Simulation summary

PBE0@PBE predicts that InGaO3 (I4/mcm) (pressurized to 12 GPa) (remark: doubtful: the pseudopotential, basis or grid may have caused an error) has a calculated band gap E_g of 2.57 eV. In the lab, InGaO3 (β-Ga2O3 type, C2/m) at ambient pressure shows a band gap of 3.3 eV (approximate). rev-vdW-DF2 gives Al3B5As8 (Pmm2) a calculated band gap E_g of 0.63 eV. GW (G0W0 from PBE) gives chalcopyrite beryllium silicon nitride a calculated band gap E_g of 5.05 eV. PBE predicts that NaCl-type magnesium telluride has a calculated band gap E_g of 0.46 eV. When MgTe (phase not stated) is measured, the band gap is 3.6 eV.